compound & system & theory & remark & result \\
\hline
Pca2_1 HfO$_{2}$ (111) slab in vacuum (5 cation layers) & polar c axis, 1 O replaced by N on the positive surface and as many H⁺ adsorbed on the negative surface per 45 Å² cell & r²SCAN+rVV10 & not checked against measurements & mean cation–O bond length for 2-coordinate O on the negatively polarized surface 2.00 Å; Bader charge averaged over O atoms bound to 2 cations on the face with negative polarization charge -1.28 e; mean cation–O bond length for 3-coordinate O on the negatively polarized surface 2.14 Å; Bader charge averaged over O atoms bound to 3 cations on the face with negative polarization charge -1.33 e; mean cation–O bond length for 4-coordinate O on the negatively polarized surface 2.17 Å; Bader charge averaged over O atoms bound to 4 cations on the face with negative polarization charge -1.33 e \\
aqueous conversion of [NbOF(OH)3(H2O)]⁻ (distorted octahedral, singlet) to [NbO2F(OH)]⁻ (tetrahedral, singlet) & any H2O consumed or released counted as liquid water & LC-ωPBE-D3(BJ)/SMD//B3LYP-D4 with no outer waters & not checked against measurements & standard Gibbs energy difference (products − reactants) at 25 °C 15.0 kJ/mol \\
O-site N dopant in amorphous InGaZnO (In/Ga/Zn = 5/1/3) & charge state -1, nitride ion, bond lengths N–Zn 1.94 Å and N–In 2.07, 2.17 and 2.61 Å & r²SCAN & a learned potential made the glass; in a larger cell the conduction band may take its electrons & highest harmonic frequency from a partial Hessian of the defect atoms only 664 cm^-1; Bader partial charge on that nitrogen -1.48 e \\
Ca,Nb-codoped polar orthorhombic Hf$_{0.5}$Zr$_{0.5}$O$_{2}$ (Pca2₁) with 6.25% Ca and 12.5% Nb on the cation sites & fully relaxed, single Hf$_{13}$Zr$_{13}$Nb$_{4}$Ca$_{2}$O$_{64}$ SQS & r²SCAN+rVV10 & - & mass density 7.710 g/cm³; effective frequency of the polar lattice vibrations 296 cm^-1 \\
aqueous In-O scission with the HF/H$_{3}$O⁺ pair as the etchant (InF$_{2}$(H$_{2}$O)-OIn(OH)$_{2}$(H$_{2}$O) cluster for In$_{2}$O$_{3}$) & etchant conc. 1 M, its parts pre-associated, 3 added explicit waters, alternate to the lowest path located, metal takes up the entering group first & ωB97M-V/C-PCM//B3LYP-D4 & this method missed its lab check; the metal has fewer neighbors than in many solids, so may react far more easily than its film; the metal may hold too few waters; ωB97M-V's barriers on metals are below measured ones; forms with a further bridge, which can be much lower, were left out & overall free-energy barrier ΔG‡ (25 °C, largest climb from the reactants or any earlier minimum) 99.1 kJ/mol \\
La–Si co-doped polar o-phase Hf$_{0.5}$Zr$_{0.5}$O$_{2}$ (Pca2_1) with La on 6.25% and Si on 3.12% of cation sites, compensated by vacancies on 1.56% of O sites & cell relaxed to zero stress, single Zr$_{15}$Hf$_{14}$La$_{2}$SiO$_{63}$ SQS, all units switched together via the tetragonal structure & r²SCAN+rVV10 & includes an atom's hop to another site & average displacement of the anions with respect to the cations 0.507 Å; anion effective charge Z$_{eff}$ averaged over its displacement -1.96 e \\
aqueous-phase deprotonation step [Ir(OH)$_{4}$(H$_{2}$O)$_{2}$] → [Ir(OH)$_{5}$(H$_{2}$O)]⁻ + H⁺ & - & r²SCAN-D4/SMD//B3LYP-D4 with no outer waters and a literature proton hydration energy & the same calculation in ωB97M-V/SMD missed its lab check; the method's mean absolute error on like measurements is 4.0 log units & acid dissociation constant (pKa) at 25 °C 5.7 \\
gas-phase reaction cyclo[C(O)CH2CHCHCHCHCHCH] → cyclo[C(O)CHCHCHCHCHCHCH] + H & - & ωB97M-V//PBE0-D3(BJ) & a species has a lower, rearranged form & enthalpy change for the reaction at 298 K 368.4 kJ/mol \\